First-principles data

α-cristobalite SiO2(101) slab with 4.9 single Si–OH groups per square nanometer of surface, reaction O-H* + Pd(acac)2 → O-Pd(acac)* + Hacac (first ligand exchange), simulation cell of area 1.63 nm² by transition-state theory on r2SCAN+rVV10 (remark: this method missed its lab check on barriers; the products lie above the transition state) -> log10 of the first-order rate constant in s⁻¹ for barrier crossing from the adsorbed state at 100 °C -2.0, log10 of the first-order rate constant in s⁻¹ for barrier crossing from the adsorbed state at 200 °C 1.1, log10 of the first-order rate constant in s⁻¹ for barrier crossing from the adsorbed state at 300 °C 3.0, log10 of the first-order rate constant in s⁻¹ for barrier crossing from the adsorbed state at 400 °C 4.4